* Ti2Ru4IrAl3 (P4mm): PBE (remark: doubtful: the k-mesh, or the interpolation on it, may be too coarse) DOS near EF (about ±0.2 eV) 0.476 states/eV per atom
* Cd3Pb2SiCl18, two-dimensional crystal, lattice fixed to that of Zn3Pb2SiCl18: HSE06@PBE E_vac − E_CBM 5.84 eV
* Li2CuNbO4 (P-6m2): PBEsol a-axis lattice constant 3.384 Å, unit-cell edge length c 9.154 Å, crystal density 4.285 g/cm^3, mean nearest-neighbor separation 1.958 Å
* Ga2TeSe, two-dimensional crystal: r2SCAN effective mass of electrons 0.17 m_0